Simulation summary

According to DFT (PBEsol), Y3LuSi4 (Cm) has a compression modulus of 98 GPa.

According to HSE06 hybrid DFT, hexagonal LaCu3 intermetallic (P63/mmc) has a compression modulus of 67 GPa.